Computed values

rhombohedral AgBiSe2 (R-3m); HSEsol; formation enthalpy: -0.31 eV atom⁻¹ [observed: AgBiSe2 (P-3m1): formation enthalpy = -94.1 kJ/mol (298 K, EMF)]